Calculated properties

| formula | symmetry | method | transverse speed of sound in a polycrystal [km/s] | elastic Debye temperature [K] |
|---|---|---|---|---|
| FrCsPb2F6 | Fm-3m | DFT-PBEsol | 1.644 | 194.4 |
| Ba2SrO3 | Cmcm | MACE-MPA-0 (machine-learned potential) | 2.346 | 285.8 |